DFT results

ωB97X-D3(BJ) gives gaseous ClO3F (name: fluorotrioxochlorine) a distance between the central Cl atom and a coordinating O atom of 1.400 angstrom, a Cl–F distance of 1.607 angstrom, a θ(F–Cl–O) of 102 ° and an O–Cl–O angle of 116 °. ωB97X-D3(BJ) gives gaseous ClO2F (name: fluorodioxochlorine) a distance between the central Cl atom and a coordinating O atom of 1.417 angstrom, a Cl–F distance of 1.673 angstrom, a θ(F–Cl–O) of 102 ° and an O–Cl–O angle of 114 °. r2SCAN gives the Cl_Cu-O_i pair in cubic Cu (copper) (Fm-3m) (108-site supercell) a distance between the chlorine and oxygen atoms in the most energetically favorable arrangement found of 2.57 angstrom.